Simulation summary

Crystal & Space group & System & Functional & Remark & WF [eV] \\
\hline
TiSi2 & Cmcm & free-standing 1.58 nm thick (010) film, 11 atomic layers, both faces Si-terminated and cut 1.99 Å above the next Ti layer & r2SCAN & this method missed its lab check on elements' work functions & 5.26 \\